First-principles data

r²SCAN, of the electrons alone, at long wavelengths gives NaTbSi₂O₆ in #2 an optical index n of 1.609 and a linear birefringence of 0.024.

Experiment gives WO3 (P21/c) a refractive index of 2.5 (single crystal, 298 K, mean of principal indices, modified Chaulnes method) and a size of the birefringence of 0.42 (single crystal, 298 K, maximum birefringence, modified Chaulnes method). r²SCAN, of the electrons alone, at long wavelengths predicts that tungsten trioxide (WO₃) in #185 has an optical index n of 2.178 and a linear birefringence of 0.060.

Experiment gives NaOH (Cmcm) a refractive index of 1.457 (orthorhombic, at 589 nm, least principal value). r²SCAN, of the electrons alone, at long wavelengths predicts that sodium hydroxide (NaOH) in #63 has an optical index n of 1.525 and a linear birefringence of 0.031.

r²SCAN, of the electrons alone, at long wavelengths predicts that Li₄Sr₃Ge₂N₆ in #12 has an optical index n of 2.237 and a linear birefringence of 0.109.

r²SCAN, of the electrons alone, at long wavelengths gives KBi₂ScO₆ in #146 an optical index n of 2.236 and a linear birefringence of 0.224.

r²SCAN, of the electrons alone, at long wavelengths gives TlAu(CN)₄ in #12 an optical index n of 1.667 and a linear birefringence of 0.253.

r²SCAN, of the electrons alone, at long wavelengths predicts that KBa2Nb3O10 in Cmcm has an optical index n of 2.070 and a linear birefringence of 0.222.

Experiment gives NaAlSiO4 (carnegieite) a size of the birefringence of 0.005 (at 589 nm). Experiment gives NaAlSiO4 (nepheline, P63) a refractive index of 1.542 (at 589 nm). r²SCAN, of the electrons alone, at long wavelengths gives NaAlSiO4 in I-4 an optical index n of 1.523 and a linear birefringence of 0.012.

r²SCAN, of the electrons alone, at long wavelengths predicts that silver tetracyanoborate (AgBC₄N₄) in #215 has an optical index n of 1.561 and a linear birefringence of 0.000.

r²SCAN, of the electrons alone, at long wavelengths predicts that Pb₃GeS₄ in #2 has an optical index n of 3.238 and a linear birefringence of 0.179.

Measurements on CsF (cubic, Fm-3m) find a refractive index of 1.477 (single crystal, at 589 nm, 298 K). r²SCAN, of the electrons alone, at long wavelengths gives CsCl-type cesium fluoride in #221 an optical index n of 1.590 and a linear birefringence of 0.000.

r²SCAN, of the electrons alone, at long wavelengths predicts that BaSiN₂ in #122 has an optical index n of 2.367 and a linear birefringence of 0.090.

r²SCAN, of the electrons alone, at long wavelengths gives Cs₂BiReO₆ in #160 an optical index n of 1.767 and a linear birefringence of 0.064.

r²SCAN, of the electrons alone, at long wavelengths gives LuGaF6 in P42/mcm an optical index n of 1.563 and a linear birefringence of 0.019.

r²SCAN, of the electrons alone, at long wavelengths predicts that NaIOF₂ in #36 has an optical index n of 1.714 and a linear birefringence of 0.462.

LDA, of the electrons alone predicts that LiTlSe in #129 has an optical index n of 3.144 and a linear birefringence of 0.315.

r²SCAN, of the electrons alone, at long wavelengths gives Ca2BN2(N3) in C2/m an optical index n of 1.817 and a linear birefringence of 0.445.

r²SCAN, of the electrons alone, at long wavelengths predicts that OsAsTe in #14 has an optical index n of 4.026 and a linear birefringence of 0.387.

r²SCAN, of the electrons alone, at long wavelengths predicts that HoCu3Cl6 in P31m has an optical index n of 1.861 and a linear birefringence of 0.153.

r²SCAN, of the electrons alone, at long wavelengths predicts that Ca₆Ti₅GeO₁₈ in #4 has an optical index n of 2.309 and a linear birefringence of 0.016.

r²SCAN, of the electrons alone, at long wavelengths gives Rb₅LaO₄ in #59 an optical index n of 1.709 and a linear birefringence of 0.030.

r²SCAN, of the electrons alone, at long wavelengths gives Ra₂ZnF₆ in #225 an optical index n of 1.590 and a linear birefringence of 0.000.

r²SCAN, of the electrons alone, at long wavelengths gives NaMgAlF₆ in #74 an optical index n of 1.312 and a linear birefringence of 0.005.

r²SCAN, of the electrons alone, at long wavelengths gives BiCd₂O₂(AsO₄) in #36 an optical index n of 2.036 and a linear birefringence of 0.124.

r²SCAN, of the electrons alone, at long wavelengths gives Sr4Re7O28Cl in P1 an optical index n of 1.608 and a linear birefringence of 0.023.

Measurements on KNO3 (Pnma) find a refractive index of 1.335 (at 589 nm, lower of two listed indices). Measurements on KNO3 (orthorhombic nitre, Pnma) find a size of the birefringence of 0.17 (at 589 nm). r²SCAN, of the electrons alone, at long wavelengths predicts that potassium nitrate (KNO₃) in #15 has an optical index n of 1.438 and a linear birefringence of 0.168.

r²SCAN, of the electrons alone, at long wavelengths gives Na₃TlF₆ in #14 an optical index n of 1.458 and a linear birefringence of 0.019.

r²SCAN, of the electrons alone, at long wavelengths predicts that KScS₂ in #166 has an optical index n of 2.258 and a linear birefringence of 0.365.

r²SCAN, of the electrons alone, at long wavelengths gives CdHfF₆ in #148 an optical index n of 1.449 and a linear birefringence of 0.008.

r²SCAN, of the electrons alone, at long wavelengths gives Sr2NF in R-3m an optical index n of 2.065 and a linear birefringence of 0.178.

r²SCAN, of the electrons alone, at long wavelengths predicts that CuAlP4 in P43 has an optical index n of 3.231 and a linear birefringence of 0.113.

r²SCAN, of the electrons alone predicts that TaO₂(OCN) in #4 has an optical index n of 1.916 and a linear birefringence of 0.285.